Computed values

formula; space group; system; functional; formation energy [eV per atom]; measured
orthorhombic CaF2; -; NM calculation; r2SCAN; -4.21; CaF2 (Fm-3m): formation enthalpy -290.2 kcal/mol (298 K)
CrTl3Cl5; Cmcm, No. 63; -; r2SCAN+U+rVV10; -1.18; -
Mn2O3; R3, No. 146; -; r2SCAN+U; -1.95; Mn2O3 (phase not stated): formation enthalpy -971 kJ/mol (298 K)
RuSr2TlO6; C2/m, No. 12; -; r2SCAN; -1.92; -
Os3Ni3W2; Pm, No. 6; -; PBE; -0.06; -
NaCd3; Fm-3m; -; r2SCAN; -0.08; -
Fe(OH)2Cl·H2O; P1; -; r2SCAN; -1.12; -
TiLi4S4; I-42m, No. 121; -; r2SCAN+rVV10; -1.49; -